First-principles data

near-interface Si dangling bond with one Si–Si and two Si–O back bonds in a stack of SiO₂ on Si₀.₇₅Ge₀.₂₅(110) coherently strained to Si, depth in a-SiO₂ = 1.4 Å, relative to interface 1; HISS (remark: one site in one model; one charge is only metastable; the same calculation in HSE06 missed its lab check); ε(0/-1) − E_VBM, Si₀.₇₅Ge₀.₂₅: 1.60 eV
the reactant complex of the gas-phase protolysis MoO2Cl2 + CH3OH → MoO2(CH3O)Cl + HCl, singlet; ωB97X-D3(BJ); interatomic distance R(Mo-Cl) for the bond cleaved during the reaction: 2.30 angstrom; Mo-Cl MBO (bond broken on reaction): 0.91; interatomic distance R(H-O) for the bond cleaved during the reaction: 0.97 angstrom; H-O MBO (bond broken on reaction): 0.94; Mo-O internuclear distance for the bond formed in going from reactants to products: 2.41 angstrom; Mayer bond order of the new Mo–O bond made by the reaction: 0.24
lone Mo adatom on the Ge-alloyed Ru(0001) surface, with Ge in 25% of top-layer sites; DFT-PBEsol (remark: the added element's arrangement is assumed); shortest distance to an Ru atom at the transition state of the lowest-barrier hop: 2.21 angstrom; saddle-point height over the outermost atom of the clean surface, lowest-energy hopping path: 1.46 angstrom; q_Bader(TS), lowest-barrier hop: 0.43 e; adatom local spin magnetic moment, magnitude, by Hirshfeld analysis at the saddle of the minimum-barrier hop: 0.00 μB
a-SiCN:H with 21 at.% H (modeled as Si₄₆N₃₂C₂₆H₂₈), one Xe atom, at the limiting constriction of one cell, ringed by 11 Si, 5 C and 6 N atoms, centre 1.83 Å from the nearest atom of the unperturbed matrix, nearest contact Xe–H at 2.49 Å; r2SCAN on r2SCAN+rVV10 geometries (remark: not checked against measurements; the glass is a bond-switching model; counted from a lower form of the glass); diffusion barrier (highest point on the lowest-barrier path through the glass, relative to the lowest-energy site): 1.83 eV